| crystal | space group | theory | remark | result |
|---|---|---|---|---|
| h-TiAl2 | - | RPA@r2SCAN | doubtful: it includes the strain energy of another functional's geometry | formation enthalpy -0.4 eV/atom |
| Bi2TaSbO8 | P2/c, monoclinic | SevenNet-l3i5+D3(BJ) (machine-learned potential) | - | Hill-averaged shear modulus G_H 34.82 GPa; Hill Young's modulus E_H 94.79 GPa; Poisson's ratio from the Hill-averaged bulk and shear moduli 0.361; longitudinal sound speed in the polycrystalline material 4.640 km/s; polycrystalline shear wave velocity 2.163 km/s; elastic-constant Debye temperature T_D 289.1 K |
| SnGeBi4Te8 | C2/m, monoclinic | r2SCAN+rVV10 | - | calculated E_g 0.7 eV |
| barium cerium cobalt oxide (BaCeCo2O6) | P4/mmm, tetragonal | r2SCAN meta-GGA | doubtful | maximum local spin moment 1.489 μB |
| Nb2PtLi3 intermetallic | Pmm2, orthorhombic | WC | doubtful: it includes the strain energy of another functional's geometry | formation enthalpy 0.2 eV/atom |
| YHfNi2 intermetallic | P4/mmm, tetragonal | MACE-MPA-0 (machine-learned potential) | without LO-TO splitting | highest optical phonon frequency at Γ 162 cm-1 |
| ZrPtSe2Te2 | P-3m1, trigonal | LDA (VWN) | - | N(E) within ~0.2 eV of E_F 0.319 states/eV per atom |
| Mg2CdZn2Te5 | I-4m2 | PET-MAD-S 1.6 (machine-learned potential) | - | V/N 32 A^3/atom |